First-principles data

formula & space group & theory & net magnetization [Bohr magnetons per atom] \\
\hline
perovskite LaNiO3 & R-3c, rhombohedral & r2SCAN+rVV10 & 0.00 \\
RbMoF4 & Cmc21 & r2SCAN meta-GGA & 0.00 \\
Cs3AlBi2 & Ibam, orthorhombic & DFT (PBE) & 0.00 \\
Tl2HgF4 & P4/mmm, tetragonal & r2SCAN meta-GGA & 0.00 \\